Calculated properties

Within r2SCAN+rVV10, C3H6S4 in P21/c is found to have a mean C Bader volume of 9.4 Å^3, a mean H Bader volume of 5.5 Å^3 and a mean S Bader volume of 23.8 Å^3.
Within r2SCAN + SOC, C14H14Cl2N2O4Zn in C2/c is found to have a SOC-induced valence-band spin splitting of 0.00 meV, a spin-splitting coefficient α_VB of 0.00 eV Å, a spin-splitting energy ΔE (CB) of 0.00 meV and a spin-splitting coefficient α for conduction electrons of 0.00 eV Å.